LC-ωPBE gives Cd2HfO6Sn (R3, rhombohedral) a calculated band gap of 9.09 eV.
hybrid DFT (HSE06) gives beryllium telluride (F-43m, cubic) (+1.5% (111) biaxial strain) a calculated band gap of 2.66 eV. Measurements on unstrained BeTe (zinc blende, F-43m) find a band gap of 2.8 eV (300 K, indirect, optical reflection).
DD-RSH-CAM gives HgLi2S3SiTe (Cm, monoclinic) a calculated band gap of 2.46 eV.
hybrid DFT (HSE06) predicts that IMgSSbSe (C2/m, monoclinic) has a calculated band gap of 1.91 eV.
hybrid DFT (HSE06) predicts that AlB2N3 (P3m1, trigonal) (+1% (11-20) biaxial strain) has a calculated band gap of 4.39 eV.
hybrid DFT (HSE06) predicts that TaP2 (P-1) has a calculated band gap of 0.00 eV.
DFT (LDA) predicts that AlNTi3 (P4/mbm, tetragonal) has a calculated band gap of 0.00 eV.
HSEsol+SOC predicts that CuIrSc (Cmcm, orthorhombic) has a calculated band gap of 0.00 eV.
hybrid DFT (HSE06) predicts that Al2CaCu2Sc (P-3m1, trigonal) has a calculated band gap of 0.00 eV.
HSEsol gives BaAuSi2P3 (P21/m) a calculated band gap of 1.38 eV.
DD-PBE0 gives Pb2CdSnSe4 (R3m) a calculated band gap of 0.48 eV.
hybrid DFT (HSE06) predicts that AlAuBa2 (P3m1, trigonal) has a calculated band gap of 0.00 eV.